Simulation summary

1. cubic NiPt2Se4 in No. 227: r2SCAN meta-GGA Ni 3d contribution to N(EF) in states per eV per Ni atom 0.58, Pt 5d contribution to N(EF) in states per eV per Pt atom 0.13, Se 4p contribution to N(EF) in states per eV per Se atom 0.18
2. tetragonal Mg2NiIn in No. 123: r2SCAN meta-GGA Ni 3d contribution to N(EF) in states per eV per Ni atom 0.49, In 5s contribution to N(EF) in states per eV per In atom 0.081, In 5p contribution to N(EF) in states per eV per In atom 0.40
3. tetragonal Ba2PdAg3Sn4 in No. 115: r2SCAN meta-GGA Ba 5d contribution to N(EF) in states per eV per Ba atom 0.59, Pd 4d contribution to N(EF) in states per eV per Pd atom 0.34, Ag 4d contribution to N(EF) in states per eV per Ag atom 0.078, Sn 5s contribution to N(EF) in states per eV per Sn atom 0.061, Sn 5p contribution to N(EF) in states per eV per Sn atom 0.64
4. monoclinic Ca4RhGa in No. 15: r2SCAN meta-GGA Ca 3d contribution to N(EF) in states per eV per Ca atom 0.24, Rh 4d contribution to N(EF) in states per eV per Rh atom 0.14, Ga 4s contribution to N(EF) in states per eV per Ga atom 0.018, Ga 4p contribution to N(EF) in states per eV per Ga atom 0.56